[r²SCAN] La8Co3Zn2 (P2/m): atomic volume = 29 Å^3/atom
[r²SCAN] hexagonal CsNp3O9 (P6/mmm): atomic volume = 18 Å^3/atom